DFT results

When the reaction Si-O + H2 → Si-H + H-O of one molecule with one Si-O bond in fluorosilicate glass (SiOF) with 7% F (modelled as Si36F8O68) (mean over 3 typical bonds) is calculated with rev-vdW-DF2 on r2SCAN+rVV10 geometries (remark: barely checked against measurements; the glass is a bond-switching model; probably about 0.2 eV too low, to judge by coupled cluster on molecules; at some sites a higher saddle may lie on the way), the E_TS (vs. free gas + empty glass) is 2.57 eV and the E_TS − E(lowest state of the molecule beside the bond) is 2.72 eV.

We ran r2SCAN+rVV10 on the reaction [C4H9S]* + W(CO)6 → [C4H9S]W(CO)5* + CO at a full inhibitor layer of butanethiol (bound by BuSH → C4H9S* + ½ H2; 5.6 per nm²), less one molecule per cell, on clean TiN(100) (1.78 nm² cell) (remark: not checked against measurements; a higher saddle may lie on the way; an unconfirmed saddle; the reference layer relaxed to a lower form) and found that its apparent activation energy relative to the separated reactants is 2.52 eV.

We ran optB88-vdW//r2SCAN+rVV10 on the reaction Ru(tmm)(CO)3 → Ru(tmm)(CO)2* + CO* (Ru(tmm)(CO)3 = tricarbonyl(trimethylenemethane)ruthenium) at a full inhibitor layer of acetic acid (bound by AcOH → C2H3O* + O* + ½ H2; 3.9 per nm²), less one molecule per cell, on clean molybdenum (110) surface (1.54 nm² cell) (remark: not checked against measurements; from a constrained structure, not a true saddle; the inhibitors move aside, over an unknown barrier; the top may be a constrained point on the way into the layer) and found that its apparent activation energy relative to the separated reactants is 0.91 eV and its TS energy on the inhibited surface relative to that on the uninhibited surface, each at its best site is 5.41 eV.

When the reaction O-H* + Hf(NMe2)4 → O-Hf(NMe2)3* + HNMe2 (Hf(NMe2)4 = tetrakis(dimethylamido)hafnium) at a full inhibitor layer of hexamethyldisilazane (bound by SiMe3(NHSiMe3) + H* → SiC3H9* + SiC3H11N; 2.5 per nm²) on amorphous HfO2 surface bearing 6.7 OH groups per nm² (1.19 nm² cell) is calculated with optB88-vdW//r2SCAN+rVV10 (remark: not checked against measurements; one patch of a glass that a learned potential made; the top may be a constrained point on the way into the layer), the apparent activation energy relative to the separated reactants is 0.39 eV, the surface reaction barrier starting from the adsorbed state is 1.47 eV and the TS energy on the inhibited surface relative to that on the uninhibited surface, each at its best site is 2.41 eV.

When the reaction O-[C3H9Si]* + Ru(EtCp)2 → O-Ru(EtCp)* + [C3H9Si]EtCp (Ru(EtCp)2 = bis(ethylcyclopentadienyl)ruthenium) at a full inhibitor layer of (dimethylamino)trimethylsilane (bound by SiMe3(NMe2) + H* → SiC3H9* + C2H7N; 3.9 per nm²), less one molecule per cell, on amorphous Ta2O5 surface bearing 4.7 OH groups per nm² (1.27 nm² cell) is calculated with optB88-vdW//r2SCAN+rVV10 (remark: not checked against measurements; a higher saddle may lie on the way; from a constrained structure, not a true saddle; one patch of a glass that a learned potential made; the slab has a lower form), the apparent activation energy relative to the separated reactants is 2.08 eV.

When the reaction O-H* + Hf(NMe2)4 → O-Hf(NMe2)3* + HNMe2 (Hf(NMe2)4 = tetrakis(dimethylamido)hafnium) at a full inhibitor layer of butanethiol (bound by BuSH + OH* → C4H9S* + H2O; 5.7 per nm²), less one molecule per cell, on wz-CoO(0001) with 5.7 bridging OH nm⁻², as a model of the native oxide on cobalt (1.40 nm² cell) is calculated with optB88-vdW//r2SCAN+rVV10 (remark: not checked against measurements; from a constrained structure, not a true saddle; this method nearly closes the oxide's gap), the apparent activation energy relative to the separated reactants is 2.93 eV and the surface reaction barrier starting from the adsorbed state is 3.70 eV.

When the reaction [C2H3O2]* + HfCl4 → Cl* + [C2H3O2]HfCl3* at a full inhibitor layer of acetic acid (bound by AcOH → C2H3O2* + ½ H2; 7.6 per nm²) on bare Ru(0001) (1.57 nm² cell) is calculated with optB88-vdW//r2SCAN+rVV10 (remark: not checked against measurements), the apparent activation energy relative to the separated reactants is 1.09 eV and the surface reaction barrier starting from the adsorbed state is 1.56 eV.

When the reaction [C8H17S]* + HfCp(NMe2)3 → NMe2* + [C8H17S]Hf(C5H5)(NMe2)2 (HfCp(NMe2)3 = (cyclopentadienyl)tris(dimethylamido)hafnium) at a full inhibitor layer of 1-octanethiol (bound by OctSH → C8H17S* + ½ H2; 6.1 per nm²) on clean copper (111) surface (1.48 nm² cell) is calculated with rev-vdW-DF2//r2SCAN+rVV10 (remark: not checked against measurements; a surface atom is drawn up, over an unknown barrier; an inhibitor lifts off the surface, over an unknown barrier; from a constrained structure, not a true saddle), the apparent activation energy relative to the separated reactants is 4.16 eV and the surface reaction barrier starting from the adsorbed state is 4.63 eV.